First-principles data

cubic GaAs (gallium arsenide) (F-43m, #216), gold on the gallium sublattice at the Ga core of an undissociated 60° perfect dislocation, Burgers vector 1/2⟨110⟩, line along ⟨110⟩, glide plane (111), core structure: glide set, with a 5/7 ring and a single period, one defect per 16.0 Å of line
functional: HSE06 on r2SCAN geometries
remark: the same calculation in r2SCAN missed its lab check in Si; includes the potential of a charged line, which depends on the cell
binding energy to the dislocation (positive if they attract, Fermi level at mid-gap, charge -2 at the core and -1 in the bulk): 1.58 eV
binding energy to the dislocation (positive if they attract, charge -2): 1.60 eV

Si (Fd-3m), interstitial F at the perfect 60° dislocation, Burgers vector 1/2⟨110⟩, line along ⟨110⟩, glide plane (111), core structure: glide set, with a 5/7 ring and its core atoms paired along the line, one defect per 15.4 Å of line
functional: r2SCAN meta-GGA
remark: this method missed its lab check; the clean dislocation would itself be charged
binding energy to the dislocation (positive if they attract, charge +1): 1.16 eV

cubic SiC (silicon carbide) (F-43m, #216), C-site N at the 90° Si-core Shockley partial, Burgers vector 1/6⟨112⟩, line along ⟨110⟩, glide plane (111), core structure: glide set, with the double-period reconstruction, one defect per 12.3 Å of line
functional: HSE06 on r2SCAN geometries
remark: the same calculation in r2SCAN missed its lab check in Si
binding energy to the dislocation (positive if they attract, Fermi level 0.64 eV above the valence band): 0.37 eV
binding energy to the dislocation (positive if they attract, Fermi level 2.23 eV above the valence band): 0.37 eV

AlAs (F-43m), Fe on Al's site at the As core of the 90° Shockley partial, Burgers vector 1/6⟨112⟩, line along ⟨110⟩, glide plane (111), core structure: glide set, with the double-period reconstruction, one defect per 16.1 Å of line
functional: r2SCAN meta-GGA
remark: this method missed its lab check in Si; includes the potential of a charged line, which depends on the cell
binding energy to the dislocation (positive if they attract, charge -1): 0.90 eV